Computed values

KCdP [P-6m2] by r²SCAN => volume 28.2 Å³ per atom
CuNiF$_{5}$ [P-1] by r2SCAN+U => volume 13.6 Å³ per atom
Tb2Ni2Al [Immm] by r²SCAN => volume 18.6 Å³ per atom
TlPrHg$_{2}$Te$_{4}$ [P-3m1] by r2SCAN+rVV10 => volume 35.6 Å³ per atom
Li$_{3}$Ga$_{2}$AlO$_{6}$ [C2/m] by r²SCAN => volume 8.5 Å³ per atom
Mg5Be2B12 [R-3m] by PBE => volume 9.1 Å³ per atom
LaIrAs [I41md] by r²SCAN => volume 22.2 Å³ per atom
LaCuZnP$_{2}$ [P2$_{1}$/c] by PBE => volume 19.4 Å³ per atom